Calculated properties

[DFT (LDA)] Sr5Ga2 (space group C2/c), (001) surface, 12.1 Å film: work function = 1.94 eV
[hybrid DFT (HSE06)] intermetallic Ag4CuAl3 (space group P2/m), (110) slab, film thickness 12.3 Å: work function = 4.51 eV
[DFT (PBEsol)] HfPd2Cu (space group P4/mmm), (110) surface, 4.7 Å film (remark: doubtful): work function = 4.27 eV
[hybrid DFT (HSE06)] intermetallic Pd5Zn2Al (space group I4/mmm), (100) slab, film thickness 10.0 Å: work function = 4.42 eV
[DFT (PBEsol)] intermetallic LaScGa2 (space group Fm-3m), (110) slab, film thickness 5.0 Å: work function = 3.03 eV
[hybrid DFT (HSE06)] VMo4 (space group C2/m), (001) surface, 5.3 Å film: work function = 3.74 eV
[DFT (PBEsol)] Pd8InGa2 (space group Immm), (001) surface, 6.1 Å film: work function = 5.01 eV
[BEEF-vdW] intermetallic PtAg, (10-11) slab, t_film ≈ 9 Å, surface ∥ parent {20-21}_hex, Au replacing the outermost Ag: work function = 5.30 eV
[hybrid DFT (HSE06)] hafnium nickel silicide HfNiSi3 (space group Cmmm), (100) slab, film thickness 5.8 Å: work function = 4.74 eV
[DFT (r2SCAN)] intermetallic Pd3AgZn (space group C2/m), (001) slab, film thickness 14.1 Å: work function = 4.38 eV
[DFT (PBEsol)] Nb3W2Mo2 (space group R-3m), (10-11) surface, 3.8 Å film: work function = 4.15 eV
[DFT (r2SCAN)] MnPtGe (space group P-6m2), (11-20) surface, 4.2 Å film: work function = 4.42 eV